Compound, Space group, Method, Remark, Result
In2TeSe4, I4/m, ensemble Monte Carlo (on r2SCAN's valleys corrected by HSE06), with couplings borrowed from higher states, electron velocity roll-off from the peak field E_p to 2E_p 20 %; peak drift velocity v_p of electrons 0.74 10⁷ cm/s; electric field to reach 90% of the maximum electron drift velocity 46 kV/cm; MC-simulated electron mobility μ_n along the applied field 200 cm² V⁻¹ s⁻¹; field E_peak of maximum electron drift velocity 68 kV/cm; average energy per electron in an electric field of 100 kV/cm 0.231 eV
AgCuCdSiTe4, I-4, ensemble Monte Carlo (on r2SCAN's valleys corrected by HSE06), -, electron velocity roll-off from the peak field E_p to 2E_p 5 %; peak drift velocity v_p of electrons 0.82 10⁷ cm/s; electric field to reach 90% of the maximum electron drift velocity 4.7 kV/cm; MC-simulated electron mobility μ_n along the applied field 2100 cm² V⁻¹ s⁻¹; average energy per electron in an electric field of 100 kV/cm 0.546 eV; electron v_avg from x = 0 to 50 nm under an applied field of 100 kV/cm 1.90 10⁷ cm/s
MgCdS2, I-42d, ensemble Monte Carlo (on r2SCAN's valleys corrected by HSE06), -, electron velocity roll-off from the peak field E_p to 2E_p 33 %; peak drift velocity v_p of electrons 1.83 10⁷ cm/s; electric field to reach 90% of the maximum electron drift velocity 91 kV/cm; MC-simulated electron mobility μ_n along the applied field 290 cm² V⁻¹ s⁻¹; field E_peak of maximum electron drift velocity 120 kV/cm; average energy per electron in an electric field of 100 kV/cm 0.255 eV
LiBeP, P63mc, ensemble Monte Carlo (on r2SCAN's valleys corrected by HSE06), -, electron velocity roll-off from the peak field E_p to 2E_p 11 %; peak drift velocity v_p of electrons 1.43 10⁷ cm/s; electric field to reach 90% of the maximum electron drift velocity 180 kV/cm; MC-simulated electron mobility μ_n along the applied field 300 cm² V⁻¹ s⁻¹; average energy per electron in an electric field of 100 kV/cm 0.084 eV; electron v_avg from x = 0 to 50 nm under an applied field of 100 kV/cm 1.05 10⁷ cm/s